Compound & Symmetry & System & Theory & Remark & Result \\
\hline
gas-phase protolysis Rh(MeCp)(chd) + HBr → Rh(chd)Br + MeCpH & - & MeCpH: 1-methylcyclopentadiene, chd: 1,3-cyclohexadiene & PW6B95-D3(BJ)//ωB97X-D3(BJ) & the same calculation in ωB97M-V missed its lab check on activation energies; the saddle lies below the separated products; a lower saddle may exist & activation enthalpy at 298 K (from separated reactants, singlet path) 57.7 kJ/mol \\
amorphous mixed oxide of indium, gallium and zinc in the atomic proportions 5:1:3 & - & Ga atom (with a share of the trapped electrons; neighbours O at 1.88, 1.95 and 1.97 Å; nearest metal In at 2.64 Å; 4.63 Å from the defect) at interstitial H (charge -1; as a hydroxyl; nearest metals Zn at 2.6 Å, Zn at 2.6 Å, In at 2.6 Å, In at 2.6 Å and Ga at 2.7 Å) & HSE06 ΔSCF on r²SCAN geometries & not checked against measurements; a learned potential made the glass; metals trap two of the electrons, and in HSE06 such forms are almost never as stable as charge +1; includes a lasting rearrangement of the glass; without the cell's charged background, about 0.2 eV higher per unit of positive charge & core-level Ga 2p binding-energy shift (relative to its element's mean in the defect-free film) 0.02 eV \\
HfO$_{2}$:Y (Pca2₁, 6.25% cation-site substitution, 1.56% of O sites vacant for charge balance) & - & (001) film, -2% biaxial strain, one Hf$_{30}$Y$_{2}$O$_{63}$ SQS, lowest-barrier unconstrained switching path found, 32 f.u. & r²SCAN+rVV10 & not checked against measurements; the path passes a structure below both polar states & switching barrier 30.4 meV per formula unit \\
a regular Zr-O bond near the interface of orthorhombic Hf0.5Zr0.5O2(100) on amorphous SiO2 & - & 0.6 Å into the orthorhombic Hf0.5Zr0.5O2 from interface 1, total charge 0, reaction: Zr-O + H2 → Zr-H + H-O & DFT-r2SCAN & one path at one site in one model; not checked against measurements & forward barrier 1.62 eV; reverse barrier 0.81 eV; reaction energy (final less initial state) 0.81 eV \\
rutile GeO$_{2}$ (P42/mnm) containing 1.5×10²¹ cm⁻³ substitutional Ta on Ge sites (4.17% site fraction) & - & without spin-orbit coupling, periodic arrangement of neutral dopant atoms, undoped bulk r2SCAN cell dimensions & LAK on r²SCAN geometries & not checked against measurements; one dopant per cell can't show mixed charge states & number of free carriers per dopant in the host's bands 0.00 \\
amorphous Ga-Zn mixed oxide with a molar Ga-to-Zn ratio of 1:1 & - & O atom (bonded to 2 Ga and 1 Zn; 3.17 Å from the defect) at an O vacancy holding one H (charge -1; as H on metal; the missing O was bonded to 2 Ga and 1 Zn; nearest metals Ga at 1.2 Å, Ga at 1.7 Å, Zn at 2.7 Å, Ga at 3.5 Å and Zn at 3.6 Å) & DFT-r2SCAN & such values missed their lab check; a learned potential made the glass; metals trap two of the electrons & quadrupole coupling C_Q of ¹⁷O 5.16 MHz; field-gradient asymmetry η 0.46 \\
a-ZrO$_{2}$-coated a-SiO$_{2}$ & - & O atom (bonded to 1 Si at 1.61 Å and 1 Zr at 1.94 Å with an angle of 136°; 2.8 Å from the defect's centre; 0.4 Å into the amorphous SiO2 from the interface) at an O vacancy (charge 0; 0.3 Å into the amorphous ZrO2 from the interface) in a stack & DFT-HSE06 & one small model of the interface & intrinsic-atomic-orbital (IAO) charge of O (ground state) -0.84 e \\
non-crystalline SiO$_{2}$ with free OH at an areal density of 1.4 nm⁻² & - & etch step (*O)3SiF + HF(g) + H2O(g) → (*O)2SiF2 + *OH + H2O(g) (HF breaking the Si-O back bond, with H2O as the proton's relay), central Si with r(Si–F) = 1.58 Å and r(Si–O) = 1.63, 1.63, 1.65 Å before reaction, scissile bond 1.65 Å, A$_{cell}$ = 1.45 nm² & RPBE//r²SCAN+rVV10 & r2SCAN+rVV10 missed its lab check on barriers; a barrierless path may exist; a lower path may exist; one patch of a glass that a learned potential made; one site of one small amorphous model; other bonds change too; the saddle covers only part of the step; the surface is metastable, as it has a lower form & activation barrier (from the adsorbed state) 1.24 eV; transition-state energy (relative to the separated reactants) 0.84 eV; reverse barrier (from the adsorbed products) 2.58 eV \\
4H-SiC & - & Sc incorporated on the Si sublattice complexed with Si on the C site, charge-state-specific ground-state geometry & DFT-HSE06 & a charge isn't stable at this strain; not checked against measurements & change in formation energy at a hydrostatic volume change of -1.5% (charge +1, Fermi level at the valence band top) 384 meV; change in formation energy at a hydrostatic volume change of +1.5% (charge +1, Fermi level at the valence band top) -382 meV; change in formation energy at +2% biaxial strain in the (001) plane (charge +1, Fermi level at the valence band top) -722 meV; change in formation energy at +1% strain under uniaxial stress along [100] in the most favourable orientation (charge +1, Fermi level at the valence band top) -243 meV \\
O dangling bond (backed by two Hf) near the interface of amorphous HfO$_{2}$ on monolayer WSe$_{2}$ & - & 1.2 Å into the amorphous HfO2 from interface 2, total charge 0, reaction: O-H + H′2 → O-H′ + HH′ & HSE06+D3(BJ) & one path at one site in one model; an end point may not be fully relaxed; more than one step, with one saddle converged; not checked against measurements & reverse barrier 1.02 eV \\
[WO(C$_{4}$H$_{4}$O$_{6}$)(OH)(H$_{2}$O)] species in an aqueous medium & - & square pyramidal, doublet, ligand bound by 1 alcohol O and 1 carboxyl O, protonated at alcohol O and carboxyl O; ligand, in any protonation state: L-tartrate & ωB97M-V/SMD//B3LYP-D4 with 12 explicit outer waters & - & total intrinsic atomic orbital charge on the outer waters 0.12 e \\
amorphous Ga-Zn mixed oxide with a molar Ga-to-Zn ratio of 2:1 & - & O atom (bonded to 2 Ga and 1 Zn; 3.32 Å from the defect) at interstitial H (charge +1; as a hydroxyl; nearest metals Ga at 2.5 Å, Zn at 2.6 Å, Ga at 3.2 Å, Zn at 3.3 Å and Ga at 3.3 Å) & DFT-r2SCAN & such values missed their lab check; a learned potential made the glass; includes a lasting rearrangement of the glass & quadrupole coupling C_Q of ¹⁷O 4.11 MHz; field-gradient asymmetry η 0.45 \\
Ni substituting for Rh at the Σ5 (310)[001] symmetric tilt grain boundary in CsCl-type RhAl & - & substituting for Rh 1.3 Å from the boundary plane, one solute atom per 0.84 nm² & DFT-r2SCAN & not checked against measurements & segregation energy from a substitutional site in bulk RhAl (negative if bound) -0.62 eV \\
ordered AlSb$_{0.75}$As$_{0.25}$ & P$\bar{4}$3m & N in an interstitial position, ordered alloy & DD-RSH-CAM & a lower state may be missing; this method missed its lab check on levels & zero phonon line (hole capture at charge -1) 0.93 eV; relaxation energy (hole capture at charge -1) 0.25 eV; mean phonon energy (hole capture at charge -1) 37 meV; classical barrier to nonradiative capture (hole capture at charge -1) 0.48 eV; emission peak if radiative (hole capture at charge -1) 0.68 eV; emission width at 300 K (hole capture at charge -1) 0.29 eV \\
H diffusion along the coincidence-site-lattice interface between Mo(110) and Ti-terminated TiN(111) & - & periodic interface cell with 14:13 surface cells, 0.8° between the lattices, TiN strain 0.2% × -2.7% & DFT-r2SCAN & this method missed its lab check; an idealized interface & migration barrier of the interstitial H (along [-111]) 0.64 eV; migration barrier of the interstitial H (along [1-12]) 0.64 eV \\
OsAl & Pm-3m & free-standing 4.03 nm thick (110) film, 19 atomic layers, 300 K, current along [001], by projection on atomic spheres & DFT-r2SCAN & - & share of the ballistic conductance carried by surface states (over 75% of their weight within 5 Å of the surface) 2 % \\
gas-phase reaction Rh(C$_{2}$H$_{4}$)(acac) + CH$_{3}$OH → RhH(C$_{2}$H$_{4}$)(CH$_{3}$O)(acac) & - & acac: acetylacetonate & ωB97X-D3(BJ) & - & activation entropy at 298 K and 1 bar (from separated reactants, singlet path) -175.4 J/(mol K); zero-point contribution to the activation enthalpy (from separated reactants, singlet path) -3.4 kJ/mol \\
breaking of the Ge-O bond in a cluster model of SiGe, Ge(SiH$_{3}$)$_{3}$-OH, by HF with H$_{3}$O⁺ participation in the aqueous phase & - & 3 additional explicit water molecules, 1 M preassociated etchant, direct pathway without an adduct, not the lowest pathway found & r²SCAN-D4/SMD//B3LYP-D4 & this method missed its lab check; rough, as a constrained structure stands in for a saddle & Gibbs energy barrier at 25 °C (largest rise from the reactants or any minimum reached first) 46.5 kJ/mol \\
pre-reaction complex of the gas-phase protolysis Hf(OH)Cl$_{3}$ + H$_{2}$O → Hf(OH)$_{2}$Cl$_{2}$ + HCl & - & singlet state & ωB97X-D3(BJ) & - & Hf-Cl distance (bond that the reaction breaks) 2.38 Å; Hf-Cl Mayer bond order (bond that the reaction breaks) 0.98; H-O distance (bond that the reaction breaks) 0.97 Å; H-O Mayer bond order (bond that the reaction breaks) 0.95; Hf-O distance (bond that the reaction forms) 2.36 Å; Hf-O Mayer bond order (bond that the reaction forms) 0.32 \\
splitting of AlH$_{3}$(N(CH$_{3}$)$_{3}$)* into AlH$_{3}$* and N(CH$_{3}$)$_{3}$* on the Ru(0001) surface precovered with 11.8 F per nm² & - & 1.02 nm² surface supercell & harmonic transition-state theory on optB88-vdW//rev-vdW-DF2 & the same calculation in rev-vdW-DF2 missed its lab check on clean surfaces' barriers; any barrier to entering the layer is left out; only an estimate, as no saddle converged; may be too fast, as any rise to the separated fragments isn't counted & log10 of the reaction probability per collision from the gas (300 °C, if the layer doesn't block it) 0.0 \\
CoSi$_{2}$ & Fm$\bar{3}$m & Re incorporated on the Co sublattice & DFT-r2SCAN & - & Bader charge of Re -1.30 e; magnetic moment of Re 0 μB; relaxation volume 8.9 Å³; shortest Re-Si distance 2.35 Å \\
the gas-phase silylation Ti(CH3CH(CH3)O)4 + SiH4 → Ti(CH3CH(CH3)O)3(SiH3) + CH3CH(CH3)OH & - & - & transition-state theory with Eckart tunneling on r²SCAN-D4//ωB97X-D3(BJ) & not checked against measurements & log10 of the rate constant in cm³ molecule⁻¹ s⁻¹ (100 °C, high-pressure limit) -33.9; log10 of the rate constant in cm³ molecule⁻¹ s⁻¹ (200 °C, high-pressure limit) -29.5; log10 of the rate constant in cm³ molecule⁻¹ s⁻¹ (300 °C, high-pressure limit) -26.6; log10 of the rate constant in cm³ molecule⁻¹ s⁻¹ (400 °C, high-pressure limit) -24.6 \\
HCO adsorbed on (111)-oriented rhodium after prior adsorption of 1.9 C₅H₅ groups per nm² & - & 1.57 nm² surface supercell & r²SCAN+rVV10//rev-vdW-DF2 & the same calculation in rev-vdW-DF2 missed its lab check on clean surfaces; the slab's lower magnetic state isn't used & formation energy (against CH4(g), H2O(g) and H2(g)) 1.23 eV \\
clean Cu(111) & - & intact adsorbed HO2, surface coverage 1.14 nm⁻² & r²SCAN on r²SCAN+rVV10 geometries & at best metastable, as a reacted form is lower & work function with the adsorbate 4.65 eV \\
glassy MgSiO$_{3}$ & - & one Ar atom, at one cell's bottleneck, in a ring of 2 Mg, 4 Si and 6 O atoms, centred 1.75 Å from the nearest atom of the undisturbed glass, closest contact Ar to O 2.41 Å & PBE0-D3(BJ) on r²SCAN+rVV10 geometries & not checked against measurements; a learned potential made the glass & barrier to permeation (highest point of the easiest path through the glass, relative to the free gas) 3.38 eV; barrier to diffusion (highest point of the easiest path through the glass, relative to the lowest site) 2.64 eV \\
ordered Mg$_{0.5}$Zn$_{0.5}$Se & P$\bar{4}$m2 & F incorporated on the Se sublattice, ordered alloy & r²SCAN+rVV10 & - & Bader charge of the F atom (defect charge +1) -0.93 e; Bader charge of the F atom (defect charge -1) -0.96 e \\
GaN & - & Be incorporated on the Ga sublattice complexed with Sn incorporated on the Ga sublattice, charge-state-specific ground-state geometry & DFT-r2SCAN & not checked against measurements & lowest principal value of the elastic dipole (positive if it expands the crystal) (charge 0) -1.4 eV; middle principal value of the elastic dipole (positive if it expands the crystal) (charge 0) -1.0 eV; highest principal value of the elastic dipole (positive if it expands the crystal) (charge 0) -0.5 eV \\
monoclinic HfO2 & P21/c & Ba on Hf's site next to N on O's site, charge +2, spin 1/2, on the O site with 3 Hf at a mean 2.08 Å, about C1 symmetry, nucleus: O with 1 N at 1.36 Å, 2 Hf at 2.15 to 2.27 Å and 1 Ba at 2.54 Å, 1.36 Å from the atom with the most spin & DFT-HSE06 & - & net p spin on the atom (in its PAW sphere) 0.102 electrons \\
abstraction reaction IrH(CO)$_{4}$ + O → Ir(CO)$_{4}$ + OH in the gas phase & - & - & ωB97M-V//ωB97X-D3(BJ) & this method missed its lab check on activation energies; strong spin-orbit coupling is left out & activation enthalpy at 298 K (from separated reactants, triplet path) -5.0 kJ/mol \\
initially bare Si(111), with adatoms and rest atoms (2×2), after adsorbing 1.3 F per nm² & - & removal of one surface atom as SiF2(g), 1.53 nm² cell & r²SCAN+rVV10 & not checked against measurements; an upper bound & removal energy (at the easiest site found, with any ligands taken from the surface) 3.71 eV \\
short-circuited W(110)/Pca2_1-Hf$_{0.5}$Zr$_{0.5}$O$_{2}$(001)/W(110) heterostructure & - & 8 cation planes thick, ordered alloy, bcc W strained to fit the film, abrupt single-domain model, polarization counted from cubic fluorite, with Nb in place of the metal of the electrode's first plane at its top interface, polarized toward the top interface, at the interface that the polarization points away from & r²SCAN+rVV10 & not checked against measurements & areal density of contacts from the film's Hf to the electrode's W 15.1 per nm²; shortest length of contacts from the film's Hf to the electrode's W 2.93 Å; mean length of contacts from the film's Hf to the electrode's W 3.51 Å \\
wet-etch step in which aqueous HF$_{2}$⁻ and NH$_{4}$⁺ together break the Ti-O bond of the TiO$_{2}$ model Ti(OH)$_{3}$-OTi(OH)$_{3}$ & - & route starting with metal binding of the new group, in 1 M pre-associated etchant with 3 extra explicit solvent waters & PBE0-D3(BJ)/SMD//B3LYP-D4 & this method missed its lab check; includes the metal's uptake of water; the metal may hold too few waters; forms with a further bridge, which can be much lower, were left out & Gibbs energy of the third intermediate relative to the separated reactants (with the bond whole and a new group other than water on the metal, 25 °C) -27.9 kJ/mol; Gibbs energy of the fourth transition state relative to the separated reactants (Ti-O breaks, 25 °C) -0.6 kJ/mol; Gibbs energy of the product complex relative to the separated reactants (25 °C) -12.7 kJ/mol \\